Calculated properties

transition-state theory on optB88-vdW//r2SCAN+rVV10 run on bare TiN(100) slab, reaction [C6H6N]* + NiCp2 → C5H5* + [C6H6N]Ni(C5H5) (NiCp2 = bis(cyclopentadienyl)nickel) at a full inhibitor layer of aniline (bound by aniline → C6H6N* + ½ H2; 4.5 per nm²), 1.78 nm² cell, gas at 10 Pa (remark: not checked against measurements; a structure isn't fully relaxed; from a constrained structure, not a true saddle; with estimated vibrations) finished: log10 of the reaction probability at 250 °C = -42.5